## silver tantalum oxide AgTaO$_{3}$ (R$\bar{3}$c), +4.5% strain along [1$\bar{1}$00], no Poisson relaxation
GGA-PBEsol results
remark: doubtful
m$_{e}$*: 0.45 m_0

## strontium lead titanium oxide SrPbTi$_{2}$O$_{6}$ (P4/mmm), (001) biaxial strain, ε$_{∥}$ = -3%, ε$_{⊥}$ = 0
GGA-PBEsol results
remark: doubtful
m$_{e}$*: 0.58 m_0